Within ωB97M-V//r²SCAN+rVV10, the reaction C2H5O* + H2O → EtOH + OH* at a full inhibitor layer of ethanol (bound by EtOH + OH* → C2H5O* + H2O; 3.4 per nm²) on amorphous MoO3 with 4.1 OH per nm² (a model of molybdenum's native oxide) (1.46 nm² cell) (remark: r2SCAN+rVV10 missed its lab check on layers' densities and losses; one patch of a glass that a learned potential made) is found to have an activation energy from the adsorbed state of 0.83 eV, a ΔE‡ relative to the separated reactants of 0.43 eV and an overall reaction energy, separated reactants to separated products of 0.20 eV. The reaction Ru(EtCp)2 → Ru(EtCp)* + EtCp* (Ru(EtCp)2 = bis(ethylcyclopentadienyl)ruthenium) on clean NiAl(110) (cell footprint 0.92 nm²) was studied in RPBE//r²SCAN+rVV10 (remark: r2SCAN+rVV10 missed its lab check on barriers; a lower path may exist; crowded by its periodic images), where its activation energy from the adsorbed state equals 2.31 eV and its ΔE‡ relative to the separated reactants equals 2.69 eV. The reaction Ru(chd)(CO)2* + H2 → Ru(chd)(CO)2(H2) (which leaves the surface) on a-Al$_{2}$O$_{3}$:OH (7.2 per nm²) with Ru(chd)(CO)$_{2}$* from the Ru(chd)(CO)$_{3}$ → Ru(chd)(CO)$_{2}$* + CO step (cell footprint 1.11 nm²) was studied in rev-vdW-DF2//r²SCAN+rVV10 (remark: not checked against measurements; one patch of a glass that a learned potential made; the saddle may be that of another motion; the slab has a lower form), where its activation energy from the adsorbed state equals 0.67 eV and its ΔE‡ relative to the separated reactants equals 0.58 eV. Within RPBE//r²SCAN+rVV10, the reaction Ru(EtCp)2 → C14H17Ru* + H* (by C-H scission, on the surface's metal atoms; Ru(EtCp)2 = bis(ethylcyclopentadienyl)ruthenium) on Mo(110) surface covered by half a monolayer of oxygen on triply coordinated sites in a (2×1) pattern (cell footprint 1.12 nm²) (remark: r2SCAN+rVV10 missed its lab check on barriers) is found to have an activation energy from the adsorbed state of 1.21 eV and a ΔE‡ relative to the separated reactants of 1.74 eV. Within r²SCAN+rVV10, the reaction Si-H* + Ru(dmbd)(CO)3 → Si-Ru(CO)3(dmbd·H)* (Ru(dmbd)(CO)3 = tricarbonyl(2,3-dimethylbutadiene)ruthenium) on Si(100)-(2×1), with one OH and one H on each dimer, and every OH on the same side of the row (1.18 nm² cell) (remark: this method missed its lab check on barriers; the saddle may be that of another motion) is found to have an activation energy from the adsorbed state of 1.44 eV and a ΔE‡ relative to the separated reactants of 0.74 eV. The reaction RuCp2 → C10H9Ru* + H* (by C-H scission; RuCp2 = bis(cyclopentadienyl)ruthenium) on clean TiC(100) (cell footprint 1.21 nm²) was studied in rev-vdW-DF2//r²SCAN+rVV10 (remark: r2SCAN+rVV10 missed its lab check on barriers), where its activation energy from the adsorbed state equals 0.97 eV and its ΔE‡ relative to the separated reactants equals 0.39 eV. The reaction Mo(CO)6 → Mo(CO)5* + CO* at a full inhibitor layer of pyridine (bound by pyridine → C5H4N* + ½ H2; 4.5 per nm²), less one molecule per cell, on clean TiN(100) (cell footprint 1.78 nm²) was studied in r²SCAN+rVV10 (remark: not checked against measurements; its electronic state is in doubt), where its activation energy from the adsorbed state equals 1.09 eV. Within RPBE//r²SCAN+rVV10, the reaction MoOF4 → MoF4* + O* on bare cubic TaN(100), distorted (1.54 nm² cell) (remark: r2SCAN+rVV10 missed its lab check on barriers; a lower path may exist; a structure isn't fully relaxed; its electronic state is in doubt; the ideal slab's distortion is peculiar to this cell) is found to have an activation energy from the adsorbed state of 1.28 eV and a ΔE‡ relative to the separated reactants of -2.80 eV. The reaction Ge-H* + B2H6 → Ge-B2H5* + H2 on Si0.5Ge0.5(100)-(2×1), with one H on each dimer atom (1.22 nm² cell) was studied in HSE06-D3(BJ)//r²SCAN+rVV10 (remark: r2SCAN+rVV10 missed its lab check on barriers; one random arrangement of the alloy; other bonds change too), where its activation energy from the adsorbed state equals 1.25 eV and its ΔE‡ relative to the separated reactants equals 0.98 eV. Within rev-vdW-DF2//r²SCAN+rVV10, the reaction Ru(cymene)(chd·H)* + H2 → RuH(cymene)(chd·H)* + H* (with that H on an atom that held the fragment) on amorphous Si3N4 with 4.3 NH2 and 4.3 NH per nm², carrying the product of N-H* + Ru(cymene)(chd) → N-Ru(cymene)(chd·H)* (1.16 nm² cell) (remark: not checked against measurements; a lower path may exist; its edge-sharing tetrahedra may be unusually reactive; one patch of a glass that a learned potential made; the reference surface relaxed to a lower form; the slab has a lower form; the surface rearranged as it relaxed) is found to have an activation energy from the adsorbed state of 1.09 eV and a ΔE‡ relative to the separated reactants of 0.98 eV. Within RPBE//r²SCAN+rVV10, the reaction Ru(tmm)(CO)3 → C7H5O3Ru* + H* (by C-H scission; Ru(tmm)(CO)3 = tricarbonyl(trimethylenemethane)ruthenium) on bare Cu(100) (1.01 nm² cell) (remark: r2SCAN+rVV10 missed its lab check on barriers; the adsorbed molecule has a nearly broken bond) is found to have an activation energy from the adsorbed state of 1.64 eV. The reaction C6H6N* + H2O → aniline + OH* at a full inhibitor layer of aniline (bound by aniline → C6H6N* + H*; 4.5 per nm²) on bare C54 TiSi$_{2}$(001) surface (cell footprint 1.57 nm²) was studied in RPBE//r²SCAN+rVV10 (remark: r2SCAN+rVV10 missed its lab check on layers' densities and losses; a higher saddle may lie on the way; a lower path may exist; the saddle may be that of another motion; the slab has a lower form), where its activation energy from the adsorbed state equals 0.84 eV and its ΔE‡ relative to the separated reactants equals 0.81 eV.